Calculated properties

Sc4IrCoPd2 [R-3m] / PBEsol+DMFT / largest lasting moment of a d shell in the paramagnet: 0.218 μB / largest instantaneous moment of a d shell: 1.432 μB / mass enhancement of the quasiparticles: 1.110
ordered Rb₁.₅Na₀.₅S [P4̄m2, no. 115] / PBEsol / mean electron effective mass: 0.33 electron masses